Calculated properties

Crystal & Space group & Case & Theory & Remark & Result \\
\hline
HfZrVS$_{6}$ & R3 & 2D slab, 1 layer & rMS-RPBEl & - & computed E$_{gap}$ 0.00 eV \\
NaAlI$_{4}$ & I$\bar{4}$ & Si$_{Al}$ center, 1 in 8 & hybrid DFT (HSE06) & - & computed widest gap in the density of states around E$_{F}$ 2.372 eV; computed energy gap between occupied and unoccupied states 0.958 eV; M$_{tot}$ per cell 1 Bohr magnetons; maximum spin magnetic moment on a single atom 0.225 Bohr magnetons \\
Ag$_{2}$ZnCl$_{4}$ & I$\bar{4}$ & - & PET-OMat-S (machine-learned potential) & - & stiffness matrix element C44 4.25 GPa; ν (Hill average) 0.333 \\
Sr$_{3}$Bi$_{2}$S$_{4}$Te$_{2}$ & R$\bar{3}$m & Bi$_{Te}^{0}$ center, 33-atom cell & HSE06+D3(BJ) & - & computed widest gap in the density of states around E$_{F}$ 1.038 eV; computed energy gap between occupied and unoccupied states 0.000 eV \\
Pd$_{15}$AuIn$_{4}$ & P4/mmm & Vac$_{In}^{0}$ center (site 1 of 2), 40-atom cell, from the pure elements & DFT (r2SCAN) & - & defect formation enthalpy ΔH$_{f}$ 3.43 eV \\
BaGa$_{2}$B$_{2}$O$_{7}$ & R32 & - & DFT-LDA & - & computed E$_{gap}$ 3.82 eV \\
In$_{2}$SiS$_{3}$ & P$\bar{1}$ & 2D slab, 3 layers & HISS & - & ionization energy 5.32 eV \\
Ba$_{4}$SSe$_{3}$ & R$\bar{3}$m & Vac$_{Se}^{0}$ center (site 2 of 2), 32-atom cell & DFT-LDA & - & M$_{tot}$ per cell 0.000 Bohr magnetons; maximum spin magnetic moment on a single atom 0.000 Bohr magnetons \\
Ca$_{4}$Zn$_{3}$In & I4/mmm & (100) slab, 10.4 Å film & r²SCAN+D3(BJ)-ATM & doubtful & electronic DOS in a window of about ±0.2 eV centered on the Fermi energy 0.502 states/eV per atom \\
In$_{12}$Ga$_{3}$Si$_{2}$N$_{13}$ & C2 & far pair & DFT (r2SCAN) & - & minimum Si–Si separation 5.192 Å \\
Ni$_{6}$Zn$_{2}$C & Fm$\bar{3}$m & Al$_{Zn}$ center, 1 in 8 & DFT-LDA & doubtful: it includes the strain energy of another functional's geometry & energy of substitution -1.04 eV \\
Al$_{4}$N$_{3}$P & Pm & As$_{P}$ center, 1 in 4 & hybrid DFT (HSE06) & - & a-axis length 5.296 Å; unit cell dimension b 3.282 Å; unit cell dimension c 5.766 Å; average distance from the dopant site to its 4 nearest neighbors 2.300 Å; lattice volume change on a per-atom basis 0.742 % \\
Ca$_{3}$Bi$_{3}$As$_{2}$PSe$_{2}$S & P1 & - & DFT (PBEsol) & - & V/N 25.6 Å³/atom \\
Ni$_{5}$AlSe$_{2}$ & I4/mmm & - & DFT-LDA & - & electronic DOS in a window of about ±0.2 eV centered on the Fermi energy 0.537 states/eV per atom \\
Co$_{5}$Ge$_{3}$ & Cmmm & - & DFT-LDA & - & electronic DOS in a window of about ±0.4 eV centered on the Fermi energy 0.896 states/eV per atom; spin polarization P close to the Fermi level -13.34 %; maximum spin magnetic moment on a single atom 0.464 Bohr magnetons \\
CdAl$_{4}$Sb$_{4}$S & R3m & - & DFT (PBEsol) & doubtful: it relaxed to a cell whose proportions differ from the given one's by over 8% & computed E$_{gap}$ 0.56 eV \\
Y$_{2}$FeGa$_{6}$ & Fm$\bar{3}$m & (111) slab, 14.8 Å film & DFT (PBEsol) & - & surface energy γ 1.21 J/m2 \\
RhCo6 & I4/mmm & Al substituting for Co (site 2 of 3), 1 in 30 & DFT (PBEsol) & - & electronic DOS in a window of about ±0.4 eV centered on the Fermi energy 1.242 states/eV per atom; spin polarization P close to the Fermi level -40.29 %; M$_{tot}$ per cell 48.75 Bohr magnetons; maximum spin magnetic moment on a single atom 1.705 Bohr magnetons \\
Zn$_{4}$SnGeO$_{8}$ & C2/m & Vac$_{O}^{0}$ center (next to 1 Ge and 3 Zn), 28-atom cell & DFT (r2SCAN) & - & computed widest gap in the density of states around E$_{F}$ 1.437 eV; computed energy gap between occupied and unoccupied states 1.437 eV \\
TaNbC$_{2}$ & I4$_{1}$/amd & - & DFT (PBEsol) & - & enthalpy of formation -0.66 eV atom⁻¹ \\
Ga$_{8}$As$_{5}$SeSb$_{2}$ & C2 & far pair & PET-OMat-S (machine-learned potential) & - & pair interaction energy E$_{int}$ (negative values indicate attraction) 0.304 eV \\
Ti$_{4}$W & P2$_{1}$/m & (001) slab, 13.8 Å film & hybrid DFT (HSE06) & - & electronic DOS in a window of about ±0.2 eV centered on the Fermi energy 0.716 states/eV per atom \\
Cd$_{2}$SnO$_{4}$ & C2/m & (010) slab, 8.2 Å film & r²SCAN+rVV10 & - & electron affinity 4.85 eV \\
HfZrTiPdNi3As4 & P1 & P substituting for As (5-fold site), 1 in 12 & SOGGA & - & computed energy gap between occupied and unoccupied states 0.000 eV \\
Cd5SSe3Te & R3m & - & PET-MAD-S 1.6 (machine-learned potential) & - & stiffness matrix element C44 13.48 GPa; ν (Hill average) 0.352; polycrystalline longitudinal sound velocity 3.521 km/s; polycrystalline shear wave velocity 1.682 km/s; Θ$_{D}$ (elastic) 182.7 K \\
PtPdAgAl & P4mm & Ge$_{Al}$ center, 1 in 8 & DFT (PBEsol) & - & electronic DOS in a window of about ±0.4 eV centered on the Fermi energy 0.272 states/eV per atom \\
Hg$_{12}$Zn$_{6}$TeS$_{11}$Se$_{6}$ & Cm & - & hybrid DFT (HSE06) & - & a-axis length 13.79 Å; unit cell dimension b 12.40 Å; unit cell dimension c 11.83 Å \\
Si$_{4}$CGe$_{3}$ & P3m1 & (11$\bar{2}$0) slab, 3.7 Å film & DFT (r2SCAN) & - & mean nearest-neighbor separation 2.139 Å; slab thickness between the outermost nuclei 2.615 Å; smallest interatomic separation 1.811 Å \\
Ba$_{2}$CN$_{2}$Br$_{2}$ & C2/m & (010) slab, 9.2 Å film & DFT (PBEsol) & - & electron affinity 1.65 eV \\
Fr$_{2}$HCl & R$\bar{3}$m & Vac$_{Cl}^{0}$ center, 28-atom cell & r²SCAN+D3(BJ)-ATM & - & M$_{tot}$ per cell 1 Bohr magnetons; maximum spin magnetic moment on a single atom 0.019 Bohr magnetons \\
TaPt$_{2}$Se$_{3}$Te$_{3}$ & Cm & (010) slab, 7.7 Å film & DFT (PBEsol) & - & surface energy γ 0.61 J/m2 \\
In$_{2}$CuGa & P4/mmm & - & PET-OMAD-S (machine-learned potential) & doubtful: the cell and its end members may not have kept one structure & ΔE$_{mix}$ vs. Pm$\bar{3}$m In$_{3}$Ga and Pm$\bar{3}$m Cu$_{3}$Ga 183.9 meV per atom \\